First-principles data

CaMgZn2Al [I-4m2] (+1.5% biaxial strain in the (001) plane, other dimensions held) was studied in PET-OMat-S (machine-learned potential), where its lowest optical phonon at the zone centre (negative if imaginary) equals 100.6 cm⁻¹.

rhombohedral graphite (C) [R-3m] (at 2 GPa) was studied in r2SCAN+rVV10, where its lowest optical phonon at the zone centre (negative if imaginary) equals 874.4 cm⁻¹.

BaPd2Si [R-3m] was studied in PBEsol, where its lowest optical phonon at the zone centre (negative if imaginary) equals 59.74 cm⁻¹, its resistivity from phonons at 300 K (in the basal plane) equals 12.29 μΩ cm, its resistivity from phonons at 300 K (along c) equals 118.8 μΩ cm, its electron-phonon coupling constant λ equals 0.479 and its electrons' mean free path at 300 K equals 6.486 nm.

Within r2SCAN, LiCdPS$_{4}$ [I-4, tetragonal] is found to have a lowest optical phonon at the zone centre (negative if imaginary) of 61.06 cm⁻¹, a mean electronic relative permittivity of 4.328, a long-wavelength refractive index (mean over directions) of 2.080 and a birefringence (extraordinary less ordinary index) of 0.011.

Nb4N5 [I4/m] (+1.5% uniaxial strain along [100]) was studied in MACE-MPA-0 (machine-learned potential), where its lowest optical phonon at the zone centre (negative if imaginary) equals 89.08 cm⁻¹.

Sc$_{3}$GeSe$_{2}$ [Immm, orthorhombic] (+1.5% uniaxial strain along [100]) was studied in PBEsol, where its lowest optical phonon at the zone centre (negative if imaginary) equals 103.4 cm⁻¹.

Within PET-MAD-S 1.6 (machine-learned potential), PdAl$_{2}$ [Fm-3m, cubic] (+2.25% shear strain between [110] and [001]) is found to have a lowest optical phonon at the zone centre (negative if imaginary) of 229.9 cm⁻¹.

Mg$_{2}$ZnHg$_{3}$Se$_{3}$Te$_{3}$ [Cm, monoclinic] was studied in PET-MAD-S 1.6 (machine-learned potential), where its lowest optical phonon at the zone centre (negative if imaginary) equals 26.94 cm⁻¹.

Ba$_{2}$SrZnS$_{4}$ [Cmmm, orthorhombic] was studied in PBEsol, where its lowest optical phonon at the zone centre (negative if imaginary) equals -120.4 cm⁻¹.

Within PBEsol, orthorhombic barium disilicide [Pnma, orthorhombic] (+1.5% uniaxial strain along [001], other dimensions held) is found to have a lowest optical phonon at the zone centre (negative if imaginary) of 53.71 cm⁻¹.

Within PBEsol, WRuNi$_{2}$ [I-4m2, tetragonal] is found to have a lowest optical phonon at the zone centre (negative if imaginary) of 150.6 cm⁻¹, a resistivity from phonons at 300 K (in the basal plane) of 22.87 μΩ cm, a resistivity from phonons at 300 K (along c) of 16.69 μΩ cm, an electron-phonon coupling constant λ of 0.325 and an electrons' mean free path at 300 K of 5.735 nm.

Within HSE06, Ge3Si5 [R3m] (+1.6% uniaxial strain along [0001]) is found to have a lowest optical phonon at the zone centre (negative if imaginary) of 65.61 cm⁻¹.

PNO$_{2}$F$_{6}$ [Cmmm, orthorhombic] was studied in HSE06+D3, where its lowest optical phonon at the zone centre (negative if imaginary) equals 35.69 cm⁻¹.

Co$_{2}$NiSi$_{3}$P$_{6}$ [C2, monoclinic] (+1.2% biaxial strain in the (010) plane) was studied in SevenNet-0 (machine-learned potential) (remark: doubtful: it relaxed to a cell whose proportions differ from the given one's by over 8%), where its lowest optical phonon at the zone centre (negative if imaginary) equals 35.85 cm⁻¹.

NiSi$_{2}$ (nickel disilicide) [Fm-3m, cubic] (+3.6% biaxial strain in the (111) plane) was studied in PBEsol, where its lowest optical phonon at the zone centre (negative if imaginary) equals 260.6 cm⁻¹, its resistivity from phonons at 300 K (in the basal plane) equals 11.79 μΩ cm, its resistivity from phonons at 300 K (along c) equals 13.64 μΩ cm, its electron-phonon coupling constant λ equals 0.331 and its electrons' mean free path at 300 K equals 10.97 nm. Experimentally, unstrained NiSi2 (Fm-3m) has a resistivity of 50 μΩ cm and a resistivity of 50 μΩ cm (approximate).

Within PBEsol, Sc$_{2}$BAlN$_{4}$ [P3m1, trigonal] is found to have a lowest optical phonon at the zone centre (negative if imaginary) of -169.6 cm⁻¹.